First-principles data

r2SCAN+rVV10 predicts that the band of the umbrella of CH3 bonded to C (3 modes per cell) at the reacting site before the step O-H* + O-SiH2(NHtBu)* → (O)2SiH2* + tBuNH2 (earlier: SiH2(NHtBu)2 binds at O-H and loses NHtBu as tBuNH2) on a-InGaZnO$_4$ with 6.9 surface OH sites per nm² (slab model with a cell area of 1.2 nm²) (remark: such values missed their lab check in r2SCAN+rVV10; one small patch, and a learned potential made the glass) has a harmonic wavenumber (intensity-weighted mean) of 1389 cm-1 and a harmonic wavenumber with D in place of H of 1078 cm-1. r2SCAN+rVV10 predicts that the band of the antisymmetric N-H stretch of NH2 bonded to Si (one mode per cell) at the reacting site before the step N-H* + N-HfCl3* → (N)2HfCl2* + HCl (earlier: HfCl4 binds at N-H and loses Cl as HCl) on NH$_2$/NH-terminated β-Si$_3$N$_4$(0001) (6.0 NH$_2$ nm⁻², 6.0 NH nm⁻²) (slab model with a cell area of 1.5 nm²) (remark: such values missed their lab check in r2SCAN+rVV10) has a harmonic wavenumber of 3641 cm-1, an anharmonic wavenumber (Morse estimate) of 3484 cm-1 and a harmonic wavenumber with D in place of H of 2685 cm-1. rev-vdW-DF2 gives the band of the antisymmetric Hf-O stretch of OH bonded to two Hf (3 modes per cell) at the reacting site before the step O-H* + (O)2HfCl2* → (O)3HfCl* + HCl (earlier: HfCl4 binds at O-H and loses Cl as HCl, then the grafted group loses Cl as HCl to another O-H; one surface proton had also moved) on hydroxylated m-HfO$_2$(001) with 7.6 bridging OH/nm² (slab model with a cell area of 1.1 nm²) (remark: such values missed their lab check in r2SCAN+rVV10; less sure, as it couples to atoms that were held) a harmonic wavenumber (intensity-weighted mean) of 528 cm-1. r2SCAN+rVV10 gives a loss peak (mostly the O-H stretch of weakly hydrogen-bonded OH bonded to Si) in the infrared difference spectrum (after less before, reacting groups only, field normal to the surface, 20 cm-1 line width) of the step O-HfCl3* + HCOOH → O-HfCl2(O2CH)* + HCl (earlier: HfCl4 binds at O-H and loses Cl as HCl) on hydroxylated α-cristobalite SiO$_2$(101) (single silanols, 4.9 OH/nm²) (slab model with a cell area of 1.6 nm²) (remark: such values missed their lab check in r2SCAN+rVV10; the product may have lower forms) a harmonic wavenumber of 3777 cm-1. PBEsol at r2SCAN's lattice predicts that an O–Ga defect pair ($\mathrm{O_{i}}$–$\mathrm{Ga_{Si}}$) in 4H-SiC (No. 186) (4H polytype, charge 0, Cs symmetry, local vibrational mode: the 2nd highest of 2, mostly of atoms other than the defect's O) has a harmonic wavenumber of 990 cm-1. PBEsol at r2SCAN's lattice predicts that a vacancy of P next to interstitial H in zinc-blende GaP (F-43m) (charge 0, C2v symmetry, local vibrational mode: the 2nd highest of 3, a bend or wag of H across its bonds to Ga and Ga) (remark: the cell may be too small; may depend on the cell's size and k-points) has a harmonic wavenumber of 710 cm-1. PBEsol predicts that the band of the rock of CH3 bonded to three Mo (the higher in wavenumber of 2 such; one mode per cell) at the reacting site after the step Pt(MeCp)Me3 → Pt(MeCp)Me2* + Me* on Mo(110) with no preadsorbed species (slab model with a cell area of 1.1 nm²) (remark: such values missed their lab check in r2SCAN+rVV10; other bonds also changed, which the equation doesn't show; the product may have lower forms) has a harmonic wavenumber of 674 cm-1. r2SCAN+rVV10 gives a gain peak (mostly the Sn-H stretch of SnH3 bonded to Ge) in the infrared difference spectrum (after less before, reacting groups only, field normal to the surface, 20 cm-1 line width) of the step SnH4(g) → SnH3* + H* (at neighbouring atoms of two dimers in one row (bare Ge and bare Ge)) on clean 2×1-reconstructed Si(001) surface (slab model with a cell area of 2.4 nm²) (remark: the product may have lower forms) a harmonic wavenumber of 1921 cm-1. RPBE at r2SCAN's lattice gives O on As's site in zinc-blende AlAs (F-43m) (charge -1, Cs symmetry, local vibrational mode: the 3rd highest of 8, mostly of atoms other than the defect's O, in a phonon gap) (remark: its lab check passed, but had no case like this) a harmonic wavenumber (64-site cell, one k-point) of 294 cm-1. rev-vdW-DF2 gives the band of the skeletal bend at Ti bonded to three N and three O (mixed with the motion of the slab's own bonds; 5 modes per cell) on TiN(111), with a full layer of O in the places of the next N (slab model with a cell area of 0.9 nm²) (remark: such values missed their lab check in r2SCAN+rVV10; an idealized termination; less sure, as it couples to atoms that were held) a harmonic wavenumber (intensity-weighted mean) of 319 cm-1. r2SCAN gives a Ti–Si defect pair (TiIn–SiIn) in bixbyite In$_2$O$_3$ (charge +2, C1 symmetry, local vibrational mode: the 3rd highest of 5 found about its light atoms) (remark: its lab check passed, but had no case like this) a harmonic wavenumber of 744 cm-1, a harmonic wavenumber (³⁰Si in place of ²⁸Si at the defect's Si) of 733 cm-1 and a harmonic wavenumber (¹⁸O in place of ¹⁶O at an O 1.69 Å from the defect's Si) of 735 cm-1. HSE06 at r2SCAN's lattice predicts that a Si–C defect pair (SiGa–CAs) in zinc-blende GaAs (No. 216) (charge 0, C3v symmetry, local vibrational mode: the highest of 4, shared by the defect's C and Si) has a harmonic wavenumber (64-site cell, one k-point) of 664 cm-1. HSE06 at r2SCAN's lattice predicts that a H–Ta defect pair ($\mathrm{H_{i}}$–$\mathrm{Ta_{Hf}}$) in ordered Hf$_{0.5}$Zr$_{0.5}$O$_2$ (No. 7) (polar orthorhombic phase, Hf and Zr in alternate (001) planes, charge -1, C1 symmetry, local vibrational mode: the highest of 3, mainly a stretch of Ta-H) has a harmonic wavenumber of 1664 cm-1. r2SCAN predicts that a vacancy–N defect pair (VLa–NO) in hexagonal La$_2$O$_3$ (No. 164) (charge +4, at a 4-fold site of O, C1 symmetry, local vibrational mode: the 5th highest of 6, mostly of atoms other than the defect's N) (remark: its lab check passed, but had no case like this) has a harmonic wavenumber of 728 cm-1 and a harmonic wavenumber (¹⁵N in place of ¹⁴N at the defect's N) of 726 cm-1. RPBE predicts that a N–Cl defect pair (NS–ClS) in 2H-MoS$_2$ (2H polytype, at the measured lattice, charge 0, C3v symmetry, local vibrational mode: the highest of 3, 2-fold degenerate) has a harmonic wavenumber of 576 cm-1. rev-vdW-DF2 predicts that the band of the skeletal bend at C bonded to O and Ru (mixed with the symmetric Ru-C stretch of C bonded to O and Ru; skeletal bend at Ru bonded to three Al and six C; the highest in wavenumber of 3 such; 2 modes per cell) at the reacting site after the step Ru(dmbd)(CO)3 → Ru(dmbd)(CO)2* + CO* (dmbd = 2,3-dimethylbutadiene) on Al(111) with no preadsorbed species (slab model with a cell area of 1.1 nm²) (remark: such values missed their lab check in r2SCAN+rVV10; the product may have lower forms) has a harmonic wavenumber (intensity-weighted mean) of 511 cm-1. PBEsol gives a Li–Al defect pair ($\mathrm{Li_{i}}$–$\mathrm{Al_{Ge}}$) in diamond-cubic Ge (No. 227) (at the measured lattice, charge 0, C3v symmetry, local vibrational mode: the 3rd highest of 4, 2-fold degenerate) a harmonic wavenumber (64-site cell, one k-point) of 334 cm-1. r2SCAN+rVV10 predicts that the band of the antisymmetric deformation of CH3 bonded to N (mixed with the umbrella of CH3 bonded to N; 4 modes per cell) at the reacting site after the step SiMe3(NMe2) → SiMe3* + NMe2* on half a monolayer of O in threefold-hollow sites on W(110), 2×1 (slab model with a cell area of 1.1 nm²) (remark: such values missed their lab check in r2SCAN+rVV10; the product may have lower forms) has a harmonic wavenumber (intensity-weighted mean) of 1471 cm-1 and a harmonic wavenumber with D in place of H of 1075 cm-1. PBEsol at r2SCAN's lattice predicts that a vacancy–Al defect pair (VZn–AlZn) in zinc-blende ZnS (charge -1, Cs symmetry, local vibrational mode: the 2nd highest of 5 found about its light atoms) (remark: the defect has a further local mode, which wasn't calculated) has a harmonic wavenumber (64-site cell, one k-point) of 399 cm-1. HSE06 at r2SCAN's lattice gives a H–Hf defect pair ($\mathrm{H_{i}}$–$\mathrm{Hf_{Ge}}$) in alpha-quartz GeO$_2$ (charge +1, C1 symmetry, local vibrational mode: the highest of 3, mainly a stretch of O-H) (remark: rough, as the stretch pulls hard on its neighbours) a harmonic wavenumber of 2970 cm-1. r2SCAN+rVV10 gives the band of the O-H stretch of weakly hydrogen-bonded OH bonded to two Al (the higher in wavenumber of 2 such; one mode per cell) at the reacting site before the step O-SiMe3* + AlMe3 → O-AlMe2* + SiMe4 (earlier: SiMe3(NMe2) binds at O-H and loses NMe2 as HNMe2) on OH-terminated α-Al$_2$O$_3$(0001) with 15.3 bridging OH nm⁻² (slab model with a cell area of 1.4 nm²) (remark: such values missed their lab check in r2SCAN+rVV10) a harmonic wavenumber of 3890 cm-1 and a harmonic wavenumber with D in place of H of 2831 cm-1. r2SCAN+rVV10 predicts that the band of the antisymmetric deformation of CH3 bonded to N (the lower in wavenumber of 2 such; 2 modes per cell) at the reacting site after the step Ti(NMe2)4 → Ti(NMe2)3* + NMe2* on Ru(0001) with no preadsorbed species (slab model with a cell area of 1.0 nm²) (remark: such values missed their lab check in r2SCAN+rVV10; the product may have lower forms) has a harmonic wavenumber (intensity-weighted mean) of 1379 cm-1 and a harmonic wavenumber with D in place of H of 991 cm-1. PBEsol at r2SCAN's lattice predicts that a Si–Ag defect pair (SiZn–AgZn) in wurtzite ZnO (No. 186) (charge +2, C1 symmetry, local vibrational mode: the 2nd highest of 4) (remark: its lab check passed, but had no case like this) has a harmonic wavenumber of 793 cm-1. r2SCAN gives a C–Mg defect pair ($\mathrm{C_{i}}$–$\mathrm{Mg_{C}}$) in cubic diamond (C) (charge -1, C1 but nearly Cs symmetry, local vibrational mode: the highest of 2 found about its light atoms, mostly of atoms other than the defect's C) a harmonic wavenumber of 1888 cm-1.